Calculated properties

compound & system & theory & remark & result \\
\hline
monolayer of WSe2 & one impact of a neutral 25 eV Ar atom, incident along the normal, on a line that passes 1.12 Å from Se at the top and 1.16 Å from W 1.7 Å below the top, slab at 0 K, depths below the host's highest atom, negative above it & r2SCAN molecular dynamics & one trajectory, not a mean & depth coordinate of the projectile at time 59.8 fs -0.83 Å; depth coordinate of the projectile at time 75 fs -1.41 Å; depth coordinate of the projectile at time 88.1 fs -2.03 Å; depth coordinate of the projectile at time 112.3 fs -3.29 Å; depth coordinate of the projectile at time 124.1 fs -3.92 Å \\
bare (0001) surface of β-Si$_{3}$N$_{4}$ in a reconstructed form & one impact of a neutral 15 eV Ar atom, incident along the normal, aimed at a point 0.1 Å from the middle of the widest gap between the top atoms, on a line that passes 0.24 Å from N 1.7 Å below the top and 1.54 Å from Si 1.9 Å below the top, slab at 0 K, depths below the host's highest atom, negative above it & r2SCAN molecular dynamics & one trajectory, not a mean & depth coordinate of the projectile at time 1.3 fs -1.69 Å; depth coordinate of the projectile at time 8.9 fs -1.04 Å; depth coordinate of the projectile at time 16.8 fs -0.39 Å; depth coordinate of the projectile at time 24.1 fs 0.11 Å; depth coordinate of the projectile at time 28.2 fs 0.30 Å; depth coordinate of the projectile at time 64.9 fs 0.47 Å \\
(2×1)-reconstructed silicon (100) surface with one fluorine atom bonded to each dimer atom & one impact of a neutral 5 eV F atom, incident along the normal, aimed at a point 0.1 Å from the highest Si atom, on a line that passes 0.59 Å from F 1.5 Å above the top and 0.10 Å from Si at the top, slab at 0 K, depths below the host's highest atom, negative above it & r2SCAN molecular dynamics & one trajectory, not a mean & depth coordinate of the projectile at time 80.2 fs -1.10 Å; depth coordinate of the projectile at time 101.6 fs -0.52 Å; depth coordinate of the projectile at time 169.9 fs -0.55 Å; depth coordinate of the projectile at time 264 fs -1.76 Å; depth coordinate of the projectile at time 276.6 fs -1.59 Å; depth coordinate of the projectile at time 349.1 fs -1.59 Å \\
bare (110) face of W & one impact of a neutral 50 eV Ar atom, incident at 75° from the normal, on a line that passes 1.83 Å from W at the top and 1.43 Å from W at the top, slab at 0 K, depths below the host's highest atom, negative above it & r2SCAN molecular dynamics & one trajectory, not a mean & depth coordinate of the projectile at time 153.4 fs -4.41 Å \\
(0001) surface of α-quartz SiO$_{2}$ with 9.7 geminal silanols per nm², after 9.7 OH/nm² have been substituted by Cl & one impact of a neutral 25 eV Ar atom, incident along the normal, aimed at a point 0.1 Å from the highest Si atom, on a line that passes 1.31 Å from Cl 1.5 Å above the top and 0.10 Å from Si at the top, slab at 0 K, depths below the host's highest atom, negative above it & r2SCAN molecular dynamics & one trajectory, not a mean & depth coordinate of the projectile at time 1.2 fs -4.94 Å; depth coordinate of the projectile at time 7.1 fs -4.29 Å; depth coordinate of the projectile at time 13 fs -3.65 Å; depth coordinate of the projectile at time 19 fs -3.02 Å; depth coordinate of the projectile at time 24.1 fs -2.56 Å; depth coordinate of the projectile at time 26.9 fs -2.35 Å \\
adsorbate-free TiN(100) & one impact of a neutral 50 eV Ar atom, incident along the normal, on a line that passes 0.63 Å from N at the top and 1.49 Å from Ti 0.2 Å below the top, slab at 0 K, depths below the host's highest atom, negative above it & r2SCAN molecular dynamics & one trajectory, not a mean & depth coordinate of the projectile at time 24.6 fs -0.47 Å; depth coordinate of the projectile at time 31.9 fs 0.06 Å; depth coordinate of the projectile at time 93 fs 0.43 Å; depth coordinate of the projectile at time 149.4 fs -1.33 Å; depth coordinate of the projectile at time 174.8 fs -2.54 Å; depth coordinate of the projectile at time 204.8 fs -4.36 Å \\
surface-fluorinated monoclinic HfO$_{2}$($\bar{1}$11) (F areal density 18.3 nm⁻²) & one impact of a neutral 5 eV Cl atom, incident along the normal, aimed at a point 0.1 Å from the highest Hf atom, on a line that passes 0.54 Å from F 1.8 Å above the top and 0.10 Å from Hf at the top, slab at 0 K, depths below the host's highest atom, negative above it & r2SCAN molecular dynamics & one trajectory, not a mean & depth coordinate of the projectile at time 1.3 fs -4.96 Å; depth coordinate of the projectile at time 13.3 fs -4.33 Å; depth coordinate of the projectile at time 25.4 fs -3.71 Å; depth coordinate of the projectile at time 35.6 fs -3.27 Å; depth coordinate of the projectile at time 42.8 fs -3.09 Å; depth coordinate of the projectile at time 72 fs -2.63 Å \\
bare (111) face of Cu & one impact of a neutral 25 eV Xe atom, incident along the normal, on a line that passes 0.71 Å from Cu at the top and 1.90 Å from Cu at the top, slab at 0 K, depths below the host's highest atom, negative above it & r2SCAN molecular dynamics & one trajectory, not a mean & depth coordinate of the projectile at time 1.3 fs -4.32 Å; depth coordinate of the projectile at time 11.6 fs -3.70 Å; depth coordinate of the projectile at time 22.3 fs -3.05 Å; depth coordinate of the projectile at time 33 fs -2.40 Å; depth coordinate of the projectile at time 44.2 fs -1.75 Å; depth coordinate of the projectile at time 51.9 fs -1.38 Å \\